ωB97X-D3(BJ) gives the product complex of the gas-phase ligand exchange WCl6 + Zn(C2H5)2 → W(C2H5)Cl5 + Zn(C2H5)Cl (singlet) a Zn–Cl distance (bond formed in the reaction) of 2.15 angstrom and a Mayer bond index of the Zn-Cl bond that the reaction creates of 0.93. LAK on r2SCAN geometries predicts that a Zn atom (bonded to 4 O at 1.86 to 2.15 Å) in non-crystalline InGaZnO4 formed by cooling at 270 kelvin per picosecond (quenched structure 2, no defects) (remark: such values missed their lab check; a learned potential made the glass) has a ⁶⁷Zn NQCC (C_Q) of 31.6 MHz. ωB97M-V//ωB97X-D3(BJ) predicts that dissociative electron ionisation of an isolated Y(OH)3 molecule into Y(OH)2⁺, neutral OH and 2 outgoing electrons (remark: not checked against measurements) has an Eth (thermochemical, 0 K) of 10.93 eV. harmonic transition-state theory on optB88-vdW//rev-vdW-DF2 predicts that CH3N(CH3)CH2CHN(CH2)CH3* dissociation to CH3N(CH3)CH2CN(CH2)CH3* + H* on the CoAl(110) surface exposing both Al and Co (remark: the same calculation in rev-vdW-DF2 missed its lab check on barriers) has a log10 of the forward rate constant in s⁻¹ at 200 °C of 7.3, a log10 of the forward rate constant in s⁻¹ at 300 °C of 8.4, a log10 of the forward rate constant in s⁻¹ at 400 °C of 9.1 and a log10 of the reverse reaction rate per site in s⁻¹ at unit coverages and 300 °C of 5.2.